DFT results

## cubic Y2O3, F_{O}–N_{O} center, charge +1, spin 1/2, about C1 symmetry, nucleus: F with 4 Y at 2.33 to 2.53 Å, part of the defect, 2.96 Å from the atom with the most spin
HSE06 hybrid DFT results
site spin magnetisation (Voronoi-cell integration): 0.000 electrons
site-projected net spin of p character (PAW sphere): 0.001 electrons

## reconstructed α-cristobalite SiO2(101) with NH2, after adsorbing 3.7 HF per nm², reaction HF(g) → HF(surface, split or whole), 1.63 nm^2 surface supercell
RPBE//r2SCAN+rVV10 results
remark: not checked against measurements; the surface is metastable, as it has a lower form
mean reaction energy between zero coverage and this coverage: -0.96 eV
mean energy change of the reaction on going from 2.5 nm⁻² to this coverage: -0.80 eV

## amorphous Si2N2O with 1.7 NH2, 3.4 OH and 3.4 NH per nm², etch step (*NH)2(*O)Si(OH) + HF(g) + NH3(g) → (*NH)2SiF(OH) + *OH + NH3(g) (HF breaking the Si-O back bond, with NH3 as the proton's relay), at the Si that starts bonded to O at 1.62, O at 1.66, N at 1.70 and N at 1.73 Å, whose 1.66 Å bond breaks, 1.18 nm² cell
HSE06-D3(BJ)//r2SCAN+rVV10 results
remark: not checked against measurements; a proton is already shared or passed in the adsorbed state; one patch of a glass that a learned potential made; one site of one small amorphous model; the surface is metastable, as it has a lower form
energy of co-adsorption of both molecules prior to reaction (exothermic negative): -1.74 eV

## SiH4 adsorbed on the TiSi2 (131) facet terminated by silicon and titanium (C54 structure, a axis shortest, c axis longest)
r2SCAN+rVV10//rev-vdW-DF2 results
remark: the same calculation in rev-vdW-DF2 missed its lab check on binding energies; some starts fell apart, so it may be short-lived
harmonic ΔG_ads at 200 °C, 10 Pa: -0.05 eV
harmonic ΔG_ads at 300 °C, 10 Pa: 0.19 eV
harmonic ΔG_ads at 400 °C, 10 Pa: 0.42 eV

## amorphous indium zinc oxide with an atomic In:Zn ratio of 1:2, Zn atom (bonded to 4 O; 3.80 Å from the defect) (the higher in shift of 2 such) at an O vacancy holding one H (charge +1; as H on metal; the missing O was bonded to 2 In and 2 Zn; nearest metals Zn at 1.9 Å, In at 2.0 Å, Zn at 2.3 Å, In at 2.4 Å and Zn at 3.3 Å)
r2SCAN meta-GGA results
remark: not checked against measurements; a learned potential made the glass; without the cell's charged background, about 0.2 eV higher per unit of positive charge; with the core hole its sign may differ
initial-state Zn 1s core-level binding energy shift relative to the Zn average in the defect-free film: -0.07 eV
ΔE_B(Zn 1s, initial state) with respect to the same site in the defect-free cell: -0.11 eV

## reaction IrCl(CO)3* → Ir(CO)3* + Cl* on Si-terminated IrSi(011) (axes b < a < c) precovered with 7.6 Cl per nm², cell cross-section 1.57 nm^2
optB88-vdW//rev-vdW-DF2 results
remark: the same calculation in rev-vdW-DF2 missed its lab check on clean surfaces' barriers; a bond is so stretched that an adsorbate may be little more than its pieces; the layer rearranges into a higher form than its reference, and a lower one may exist; an adsorbed state may be short-lived; it may split as it lands; the barrier may be far too high, as the path may not begin at the reactant's lowest pose
transition-state energy relative to the adsorbed reactant: 0.91 eV

## Zn atom inserted into amorphous ZrSiO4, charge state +1, ground-state site in each structural model, averaged over models
r2SCAN meta-GGA results
remark: this method missed its lab check; a learned potential made the glass; charge or spin leaves the guest in some cells
distance from Zn to its nearest neighbor: 1.98 Å

## the aqueous cleavage of the Zn-O bond of Zn(OH)(H2O)2-OZn(OH)(H2O)2 (a cluster model of an oxide of In, Ga, Zn or Sn, such as IGZO or ITO) by H2PO4⁻, 3 further explicit waters, etchant at 1 mol/L, a path on which the metal first binds the new group
LC-ωPBE-D3(BJ)/SMD//B3LYP-D4 results
remark: this method missed its lab check; in ωB97M-V/SMD it lies below a neighboring minimum, so is no barrier from that side; includes the metal's uptake of water; the metal may hold too few waters; forms with a further bridge, which can be much lower, were left out
Gibbs energy ΔG of transition state 2 (transfer of hydrogen) relative to the infinitely separated reactants at 25 °C: -32.5 kJ mol⁻¹